First-principles data

Within rev-vdW-DF2, the MoCl4 adsorbate on a tetragonal MoSi2(112) slab with Si termination and a pre-existing H adlayer of 7.3 atoms nm⁻² (simulation cell of 1.24 nm² in the surface plane) is found to have a shortest adsorbate-to-substrate Mo–Si bond distance of 2.44 Å, a shortest adsorbate-to-substrate Cl–Si bond distance of 2.22 Å and a longest intra-adsorbate Mo-Cl bond length of 2.58 Å.